According to DFT-PBEsol, the (111) surface of Ag (Fm-3m) (4.8 Å film) has a near-Fermi-level density of states (DOS, window half-width ≈ 0.2 eV) of 0.308 states/eV per atom.